{"compound": "NaSrHfNbO6", "space_group": "F-43m", "system": "under biaxial strain of +3% in the (001) plane", "method": "r2SCAN meta-GGA", "mean atomic volume [Å^3/atom]": 14}
{"compound": "Te2O2SeS", "space_group": "Pm", "method": "r2SCAN+D3(BJ)", "formation enthalpy [eV/atom]": -0.5}
{"compound": "CaAg6Pb2", "space_group": "P4/mmm", "method": "HSE06 hybrid DFT", "mean atomic volume [Å^3/atom]": 23}
{"compound": "Bi4GeSe3", "space_group": "P2/c", "method": "SevenNet-0 (machine-learned potential)", "remark": "doubtful: it relaxed to a cell whose proportions differ from the given one's by over 8%; without LO-TO splitting", "ω_max(Γ) [cm^-1]": 154}